{"formula": "Ge₄SSe₂Te", "sg": "No. 6", "xc": "rev-vdW-DF2", "d_min(S–first shell) [Å]": 2.434, "d_max from S to its first coordination shell [Å]": 2.524}
{"formula": "Pb6S3SeTe2", "sg": "P2/m", "xc": "DFT (PBE)", "d_min(S–first shell) [Å]": 2.989, "d_max from S to its first coordination shell [Å]": 3.110}